compound & space group & method & remark & result \\
\hline
Mg2MnCoNi4N2 & I4/mmm & SevenNet-0 (machine-learned potential) & not the ground state & shear modulus (Hill average) 24.38 GPa; Young's modulus (Hill average) 69.14 GPa; highest zone-centre vibration of the computed cell 575.5 cm⁻¹; energy of mixing from MgCoNi2N and MgMnNi2N in the P4/mmm structure 7.067 meV/atom; Poisson's ratio (Hill average) 0.418; longitudinal speed of sound in a polycrystal 5.282 km/s \\
Mg$_2$ZnBN$_3$ & P6$_3$/mmc & DFT (PBEsol) & - & shear modulus (Hill average) 39.77 GPa; Young's modulus (Hill average) 107.1 GPa; elastic constant C11 185.2 GPa; elastic constant C12 94.95 GPa \\
Ag4B4TeSSe6 & P1 & PET-OMAD-S (machine-learned potential) & - & shear modulus (Hill average) 21.63 GPa; Young's modulus (Hill average) 58.93 GPa; highest zone-centre vibration of the computed cell 627.5 cm⁻¹; Poisson's ratio (Hill average) 0.363; longitudinal speed of sound in a polycrystal 4.033 km/s; transverse speed of sound in a polycrystal 1.873 km/s \\
Ba$_2$Rh & P$\bar{3}$m1 & PET-OMAD-S (machine-learned potential) & - & shear modulus (Hill average) 18.03 GPa; Young's modulus (Hill average) 39.80 GPa; elastic constant C11 33.76 GPa; elastic constant C12 9.02 GPa; elastic constant C13 -3.99 GPa; elastic constant C33 88.28 GPa \\
Al$_5$GaP$_5$As & P1 & hybrid DFT (HSE06) & - & shear modulus (Hill average) 50.69 GPa; Young's modulus (Hill average) 127.5 GPa; energy of mixing from Ga6P5As and Al6P5As in the C2 structure 2.919 meV/atom; Poisson's ratio (Hill average) 0.258; Vickers hardness (empirical estimate) 7.654 GPa; longitudinal speed of sound in a polycrystal 7.343 km/s \\
Rb$_2$MgCdF$_6$ & Fm$\bar{3}$m & SevenNet-l3i5 (machine-learned potential) & - & shear modulus (Hill average) 30.97 GPa; Young's modulus (Hill average) 79.53 GPa; elastic constant C11 110.5 GPa; elastic constant C12 36.75 GPa; elastic constant C44 27.55 GPa; Poisson's ratio (Hill average) 0.284 \\
AlInGa2P3Sb & Pm & PET-OMat-S (machine-learned potential) & - & shear modulus (Hill average) 35.00 GPa; Young's modulus (Hill average) 88.40 GPa; highest zone-centre vibration of the computed cell 408.6 cm⁻¹; energy of mixing from In2Ga2P3Sb and Al2Ga2P3Sb in the R3m structure -2.199 meV/atom; Poisson's ratio (Hill average) 0.263; Vickers hardness (empirical estimate) 5.285 GPa \\
Ti$_2$NbSb & P4/mmm & MACE-MPA-0 (machine-learned potential) & - & shear modulus (Hill average) 51.67 GPa; Young's modulus (Hill average) 137.6 GPa; elastic constant C11 186.8 GPa; elastic constant C12 122.6 GPa; elastic constant C13 94.42 GPa; elastic constant C33 232.9 GPa \\
Li5CuO4 & C2/m & SevenNet-0 (machine-learned potential) & - & shear modulus (Hill average) 34.74 GPa; Young's modulus (Hill average) 88.37 GPa; Poisson's ratio (Hill average) 0.272; longitudinal speed of sound in a polycrystal 6.351 km/s; transverse speed of sound in a polycrystal 3.554 km/s; elastic Debye temperature 550.4 K \\
SrMg$_2$F$_6$ & P$\bar{3}$1m & DFT (PBEsol) & - & shear modulus (Hill average) 32.72 GPa; Young's modulus (Hill average) 85.27 GPa; elastic constant C11 122.8 GPa; elastic constant C12 55.63 GPa; elastic constant C13 53.02 GPa; elastic constant C33 89.47 GPa \\
Mg$_2$Al$_3$GaO$_8$ & R$\bar{3}$m & DFT (r2SCAN) & - & shear modulus (Hill average) 102.5 GPa; Young's modulus (Hill average) 262.5 GPa; energy of mixing from MgAl2O4 and MgGa2O4 in the Fd-3m structure 6.339 meV/atom; Poisson's ratio (Hill average) 0.281; longitudinal speed of sound in a polycrystal 9.149 km/s; transverse speed of sound in a polycrystal 5.051 km/s \\
HfZr3Pd4Cu4In4 & P-43m & PET-MAD-S 1.6 (machine-learned potential) & - & shear modulus (Hill average) 48.74 GPa; Young's modulus (Hill average) 129.9 GPa; highest zone-centre vibration of the computed cell 202.2 cm⁻¹; energy of mixing from ZrPdCuIn and HfPdCuIn in the F-43m structure -1.049 meV/atom; Poisson's ratio (Hill average) 0.332; longitudinal speed of sound in a polycrystal 4.472 km/s \\
Ta$_{10}$CuPd & P$\bar{1}$ & PET-OMat-S (machine-learned potential) & - & shear modulus (Hill average) 58.58 GPa; Young's modulus (Hill average) 159.4 GPa; highest zone-centre vibration of the computed cell 176.6 cm⁻¹; energy of mixing from Ta5Cu and Ta5Pd in the C2/m structure 1.871 meV/atom; Poisson's ratio (Hill average) 0.361; longitudinal speed of sound in a polycrystal 4.158 km/s \\
Mg$_3$ZrAu$_2$ & Pmc2$_1$ & PET-OMAD-S (machine-learned potential) & doubtful: it relaxed to a cell whose proportions differ from the given one's by over 8% & shear modulus (Hill average) 19.43 GPa; Young's modulus (Hill average) 53.01 GPa; Poisson's ratio (Hill average) 0.364; longitudinal speed of sound in a polycrystal 3.361 km/s; transverse speed of sound in a polycrystal 1.555 km/s; elastic Debye temperature 194.7 K \\
Ta$_4$VCrFe$_2$ & P4/mmm & PET-OMat-S (machine-learned potential) & - & shear modulus (Hill average) 75.28 GPa; Young's modulus (Hill average) 201.8 GPa; highest zone-centre vibration of the computed cell 305.6 cm⁻¹; energy of mixing from Ta2CrFe and Ta2VFe in the Pm-3m structure 5.533 meV/atom; Poisson's ratio (Hill average) 0.340; longitudinal speed of sound in a polycrystal 4.847 km/s \\
CaMgY$_2$ & P4/mmm & MACE-MPA-0 (machine-learned potential) & - & shear modulus (Hill average) 20.07 GPa; Young's modulus (Hill average) 50.39 GPa; elastic constant C11 60.11 GPa; elastic constant C12 20.28 GPa; elastic constant C13 28.11 GPa; elastic constant C33 39.29 GPa \\
Ti8Al2C3N3 & P3m1 & PET-OMat-S (machine-learned potential) & - & shear modulus (Hill average) 128.7 GPa; Young's modulus (Hill average) 311.2 GPa; elastic constant C11 357.2 GPa; elastic constant C12 93.02 GPa; elastic constant C13 92.68 GPa; elastic constant C33 332.5 GPa \\
SrCa5S6 & C2/m & PET-MAD-S 1.6+D3(BJ) (machine-learned potential) & - & shear modulus (Hill average) 39.93 GPa; Young's modulus (Hill average) 98.07 GPa; Poisson's ratio (Hill average) 0.228; longitudinal speed of sound in a polycrystal 6.332 km/s; transverse speed of sound in a polycrystal 3.759 km/s; elastic Debye temperature 432.5 K \\
Cs$_4$BeAs$_2$ & R$\bar{3}$m & PET-OMAD-S (machine-learned potential) & - & shear modulus (Hill average) 5.61 GPa; Young's modulus (Hill average) 14.86 GPa; elastic constant C11 22.77 GPa; elastic constant C12 11.83 GPa; elastic constant C13 7.06 GPa; elastic constant C33 30.05 GPa \\
VCu$_3$O$_6$ & Cmc2$_1$ & DFT (PBEsol) & - & shear modulus (Hill average) 27.64 GPa; Young's modulus (Hill average) 70.11 GPa; largest spin moment on one atom 0.550 μB; Poisson's ratio (Hill average) 0.268; longitudinal speed of sound in a polycrystal 4.417 km/s; transverse speed of sound in a polycrystal 2.486 km/s \\
In$_2$AlGaSSe$_3$ & Pm & PET-MAD-S 1.6+D3(BJ) (machine-learned potential) & - & shear modulus (Hill average) 16.64 GPa; Young's modulus (Hill average) 41.98 GPa; highest zone-centre vibration of the computed cell 379.5 cm⁻¹; energy of mixing from In2Ga2SSe3 and In2Al2SSe3 in the Pm structure -7.207 meV/atom; Poisson's ratio (Hill average) 0.261 \\
LaYCu$_2$S$_2$Te$_2$ & Pc & PET-MAD-S 1.6+D3(BJ) (machine-learned potential) & - & shear modulus (Hill average) 28.60 GPa; Young's modulus (Hill average) 75.08 GPa; highest zone-centre vibration of the computed cell 301.4 cm⁻¹; energy of mixing from YCuSTe and LaCuSTe in the P21/c structure 9.897 meV/atom; Poisson's ratio (Hill average) 0.313; longitudinal speed of sound in a polycrystal 4.088 km/s \\
InGaSTe & P$\bar{3}$m1 & rVV10 & - & shear modulus (Hill average) 13.33 GPa; Young's modulus (Hill average) 34.53 GPa; elastic constant C11 55.64 GPa; elastic constant C12 22.35 GPa; elastic constant C13 15.84 GPa; elastic constant C33 38.93 GPa \\
Y$_2$SiS & I4$_1$/amd & SevenNet-l3i5 (machine-learned potential) & - & shear modulus (Hill average) 34.11 GPa; Young's modulus (Hill average) 88.68 GPa; elastic constant C11 176.0 GPa; elastic constant C12 32.53 GPa; elastic constant C13 27.17 GPa; elastic constant C33 143.3 GPa \\